YNi3 [C2/m], Ta substituting for Y (16-fold site), 1 in 9; DFT-PBEsol; substitution energy 0.87 eV
MnFe3 [P63/mmc], Cr substituting for Fe, 1 in 18; DFT (r2SCAN) (remark: doubtful: the cells may differ in a second way, such as a distortion that only some of them made, so their differences needn't come from the stated change); substitution energy -0.20 eV
skutterudite rhodium triarsenide, Co dopant on a Rh site, 1 out of 8; MACE-MPA-0 (machine-learned potential); substitution energy 0.69 eV
PuCl3 [P63/m], La substituting for Pu, 1 in 6; DFT (r2SCAN) (remark: doubtful: it includes the strain energy of another functional's geometry); substitution energy -1.92 eV
Li<sub>2</sub>NbO<sub>3</sub> [No. 12], In dopant on a Nb site, 1 out of 6; DFT (r2SCAN); substitution energy 2.69 eV
RbCrCl3 [C2/c], Bi substituting for Cr (site 2 of 2), 1 in 8; r2SCAN+rVV10 (remark: not the ground state; doubtful: it includes the strain energy of another functional's geometry); substitution energy 2.23 eV
As<sub>3</sub>SbSi<sub>2</sub>Zn<sub>2</sub> [No. 5], Bi dopant on a Sb site, 1 out of 4; DFT-PBEsol; substitution energy 0.50 eV
S<sub>8</sub>Zr<sub>5</sub> [No. 166], Te dopant on a S site (4-fold site), 1 out of 32; hybrid DFT (HSE06) (remark: doubtful: the cells may differ in a second way, such as a distortion that only some of them made, so their differences needn't come from the stated change); substitution energy 1.20 eV
Pb<sub>7</sub>Se<sub>3</sub>SnTe<sub>5</sub> [No. 1], Na dopant on a Pb site (site 2 of 7), 1 out of 14; PET-MAD-S 1.6 (machine-learned potential); substitution energy -1.24 eV
3R-CuLaO<sub>2</sub>, Ge dopant on a Cu site, 1 out of 8; MACE-MPA-0 (machine-learned potential); substitution energy 0.27 eV
H<sub>6</sub>KRhSr [No. 216], Pt dopant on a Rh site, 1 out of 8; DFT (r2SCAN); substitution energy 0.72 eV
Ti [P6/mmm], Pd substituting for Ti (11-fold site), 1 in 36; r2SCAN+rVV10; substitution energy -0.47 eV
CaF<sub>6</sub>Mn [No. 149], Bi dopant on a Ca site, 1 out of 6; r2SCAN+rVV10; substitution energy 5.79 eV
MoN [P31c], Zr substituting for Mo (site 1 of 2), 1 in 16; DFT (LDA) (remark: doubtful: it includes the strain energy of another functional's geometry); substitution energy -1.97 eV
L12-ordered CoPt<sub>3</sub>, Pd dopant on a Pt site, 1 out of 24; hybrid DFT (HSE06); substitution energy 0.16 eV
molybdenum iron boride [No. 127], Ga dopant on a B site, 1 out of 12; BEEF-vdW (remark: doubtful: it includes the strain energy of another functional's geometry); substitution energy 2.76 eV
Pd<sub>3</sub>Pt<sub>12</sub>Ru [No. 123], Ni dopant on a Pt site (site 4 of 5), 1 out of 24; DFT (r2SCAN) (remark: doubtful); substitution energy -0.05 eV
MoSi2-type PdTi<sub>2</sub> [No. 139], W dopant on a Pd site, 1 out of 9; DFT (r2SCAN) (remark: doubtful); substitution energy 1.55 eV
Al<sub>8</sub>As<sub>5</sub>Sb<sub>3</sub> [No. 1], Sn dopant on a Sb site (site 3 of 3), 1 out of 6; r2SCAN-L (remark: doubtful: it includes the strain energy of another functional's geometry); substitution energy 1.32 eV
Ca2Pt6Si3 [P31m], In substituting for Si, 1 in 9; BEEF-vdW; substitution energy 1.33 eV
Co<sub>3</sub>MoSi<sub>5</sub> [No. 119], Ni dopant on a Co site (next to 8 Si), 1 out of 12; r2SCAN+rVV10 (remark: doubtful: it includes the strain energy of another functional's geometry); substitution energy -0.20 eV
BiCo<sub>2</sub>F<sub>9</sub> [No. 150], O dopant on a F site (next to 1 Co), 1 out of 27; DFT-PBEsol (remark: not the ground state); substitution energy 2.04 eV
Cu<sub>3</sub>LaS<sub>3</sub> [No. 148], Bi dopant on a S site, 1 out of 12; r2SCAN+D4 (remark: doubtful: it includes the strain energy of another functional's geometry); substitution energy 3.37 eV
Ca<sub>2</sub>PdPtSn<sub>4</sub> [No. 38], Ag dopant on a Pd site, 1 out of 4; hybrid DFT (HSE06); substitution energy 1.69 eV